DFT results

According to ωB97M-V//r²SCAN+rVV10, the reaction O-H* + Cu(hfac)2 → O-Cu(hfac)* + Hhfac (first ligand exchange) on alpha-cristobalite SiO2 (101) surface, single silanol coverage 4.9 /nm² (1.63 nm² simulation cell) (remark: not checked against measurements) has an adsorption energy before reaction, E(adsorbed) − E(separated) of -1.38 eV, an overall reaction energy, from separated reactants to separated products of 0.32 eV, a reaction energy excluding product desorption (separated reactants to adsorbed products) of -0.61 eV and a product desorption energy of 0.94 eV.

At the RPBE//r²SCAN+rVV10 level, the etch step CHF3(g) → CF2 (on 2 Si) + F (on 1 Si) + H (on 1 Si), with the surface's Si-Si parted (CHF3 breaking its C-F bond) on clean Si(111) (2×2) surface with adatoms and rest atoms (in-plane supercell area: 1.54 nm2) (remark: not checked against measurements) shows an E_ads of the reactant prior to reaction (more negative = stronger binding) of 0.07 eV and an energy of the product relative to the separated reactants of -2.17 eV.

At the rev-vdW-DF2//r²SCAN+rVV10 level, the etch step (*Ge)2Ge(OH)2 + H2O(g) → (*Ge)Ge(OH)3 + *GeH (H2O breaking the Ge-Ge back bond; once the site has reacted with 1 H2O) on H-terminated Ge(100)-(2×1) (one H per dimer atom) (lateral cell size: 1.28 nm²) (remark: not checked against measurements) shows an E_ads = E(surface + reactant) − E(surface) − E(reactant) of -0.48 eV and an energy change on forming the product from the separated reactants of 0.29 eV.